rev-vdW-DF2//r2SCAN+rVV10 predicts that the removal of one surface atom as AlF(g) on Al(100) slab, initially bare, with F surface coverage of 18.9 atoms per square nanometre (periodic surface cell, 1.27 nm² in area) (remark: not checked against measurements; a rebuilt layer, which a real surface needn't reach; an upper bound) has a removal energy at the easiest site found, with any ligands taken from the surface of 1.72 eV.
optB88-vdW//rev-vdW-DF2 gives the surface reaction CFO_ads → CO_ads + F_ads on single-crystal Co(0001) (remark: not checked against measurements) a reaction energy for separately adsorbed reactants and products of -1.36 eV.
r2SCAN+rVV10//rev-vdW-DF2 gives H adatom on Mo(110) precovered with 6.2 O atoms per nm² (slab area 1.12 × 10⁻¹⁴ cm² per cell) (remark: the same calculation in rev-vdW-DF2 missed its lab check on clean surfaces) an E_form (ref. H2(g)) of -0.63 eV and a change in E_ads with respect to the pristine surface (positive = less strongly bound) of 0.19 eV.
dielectric-dependent range-separated hybrid r2SCAN gives an adatom of Na on free-standing monolayer 2H-MoTe2 (remark: a charge is only barely stable) a most stable charge state for E_F at midgap of 1 e, a highest thermodynamically stable charge state of 1 e and a lower limit of the stable charge-state range of -1 e.
B3LYP-D4/C-PCM with 12 explicit outer waters gives aqueous [In(C3H4N2)(OH)(H2O)4]²⁺ (octahedral, singlet, ligand bound by 1 ring N, protonated at ring N; ligand, in any protonation state: imidazole) an avg. d(In–N_ring) of 2.199 angstrom, a mean bond length ⟨In–OH⟩ of 2.113 angstrom, an average indium–water bond length of 2.248 angstrom, a hydrogen-bond number N_HB (donor: solute, acceptor: outer waters) of 9 and a total number of HBs accepted from the outer solvating waters of 3.
r2SCAN+rVV10 gives AlH3(NMe3) adsorbed on bare C54-TiSi2(001) (undissociated, 0.64 molecules/nm²) (remark: the thin slab distorts; the surface is metastable, as it has a lower form) a surface deformation energy of 0.27 eV, a deformation energy of the adsorbate of 1.21 eV, an interaction energy between the distorted adsorbate and distorted surface of -3.80 eV and a nonlocal correlation contribution to the adsorption energy (dispersion) of -0.42 eV.
RPBE//rev-vdW-DF2 predicts that dissociation of adsorbed SiF3 into SiF2* and F* on Si-terminated t-WSi2(112) (tetragonal) (remark: the saddle has no imaginary mode on a rigid slab) has a forward barrier E_a,fwd, referenced to the adsorbed reactant of 0.68 eV.
ωB97M-V//ωB97X-D3(BJ) gives the reaction TiF(OH)3(g) → TiF(OH)2(g) + OH(g) (remark: not checked against measurements) a 0 K bond dissociation energy of 4.37 eV.
DFT-r2SCAN predicts that an O atom (bonded to 1 In and 3 Zn; 3.02 Å from the defect) at an O vacancy (charge +2; the missing O was bonded to 1 In and 3 Zn; nearest metals Zn at 2.0 Å, Zn at 2.2 Å, In at 2.4 Å, Zn at 2.7 Å and Zn at 3.3 Å) in amorphous In-Zn oxide (In:Zn = 1:2) (remark: such values missed their lab check; a learned potential made the glass; includes a lasting rearrangement of the glass) has a ¹⁷O quadrupolar coupling constant C_Q of 4.86 MHz and a quadrupolar asymmetry parameter η_Q of 0.41.
DFT-r2SCAN predicts that In/Lu co-substituted wurtzite AlN with cation-site fractions of 8.33% In and 8.33% Lu (relaxed lattice parameters and positions (zero stress), one Al40In4Lu4N48 SQS, no configurational averaging) (remark: the same calculation in r2SCAN+rVV10 missed its lab check) has a kt² of 7.1 %.
r2SCAN+rVV10 predicts that HfCl4 adsorbed on GaN(10-10), with one NH2 on each top Ga and one H on each top N (coverage 1.01 per nm², intact) has a surface deformation energy of 1.11 eV, a deformation energy of the adsorbate of 1.11 eV, an interaction energy between the distorted adsorbate and distorted surface of -4.69 eV, a nonlocal correlation contribution to the adsorption energy (dispersion) of -0.52 eV, a ΔZPE of adsorption of 0.02 eV and a highest adsorbate harmonic frequency of 350 1/cm.
PBEsol ΔSCF on r2SCAN+rVV10 geometries predicts that a Cl atom (bonded to Al; accepting an H bond from O; one of 2 alike) of intact adsorbed AlMeCl2 on amorphous SiO2 with 4.1 OH per nm² (coverage 0.69 per nm²) (remark: not checked against measurements; one small patch, and a learned potential made the glass; the surface is metastable, as it has a lower form) has a core-level Cl 2p3/2 binding-energy shift (relative to Cl bonded to Al in gaseous AlMeCl2) of -1.06 eV.